First-principles data

PbGa2SiS6 (P1, triclinic) by r²SCAN+rVV10 -> volume 23 Å3/atom
K-Ga compound KGa3 (I-4m2, tetragonal) by DD-RSH-CAM with spin-orbit coupling -> computed band gap 0.4 eV
La-Pd-In compound La3PdIn5 (P-62m, hexagonal) by GGA-PBEsol -> electrical resistivity of a square nanowire 8 nm wide at 300 K 93.5 μΩ cm
Li2SrTe2 (P-3m1) by HSE -> volume 29 Å3/atom
α-BaZr(PO4)2 (C2/m, monoclinic) by r²SCAN -> B_0 61 GPa
delafossite copper scandium oxide (R-3m, rhombohedral), gap: HSE06, wavelength: 589, thickness: 500 by an independent-particle absorption spectrum (r²SCAN+rVV10, shifted to HSE06's gap) -> Abbe number V_d 14.7
thallium silver telluride (Tl3Ag2Te6) (I4/mmm, tetragonal) by r²SCAN+rVV10, from the optical spectrum -> free-carrier plasma frequency ω_p 5.56 eV
thorium platinum germanide (ThPtGe) (P-6m2, hexagonal) by GGA-PBEsol -> magnetization M 0.0 μB/atom
BaMgSbAs (I4/mmm, tetragonal) by r²SCAN+rVV10 -> spectral width of the transparent region above the lowest plasmon frequency 0.00 eV, width of the spectral range with hyperbolic behavior 1.41 eV, chroma C* 10, lightness L* 52, CIELAB a* 0.00, b* value -10
BaPtH6 (R-3m) by HSE -> computed minimum direct band gap 4.17 eV
Rb5TlS4 (P-42m) by r²SCAN -> volume 38 Å3/atom
Ba-Au compound BaAu5 (P6/mmm, hexagonal) by r²SCAN -> magnetization M 0.0 μB/atom
InGa3Se2S2 (P3m1, trigonal) by r²SCAN with independent particles and rev-vdW-DF2's gap -> high-frequency dielectric constant ε_∞ in the independent-particle approximation 8.19, polarization-dependent absorption edge shift 1.09 eV
GeBrF (Pnma, orthorhombic) by HSE -> computed band gap 3.1 eV
lithium palladium hydride (Li4PdH4) (I4/mmm, tetragonal) by r²SCAN -> electron-phonon resistivity at 300 K 20 μΩ cm
Cs-Sc-Pb compound CsScPb (P4/nmm, tetragonal) by r²SCAN -> formation enthalpy -0.4 eV atom⁻¹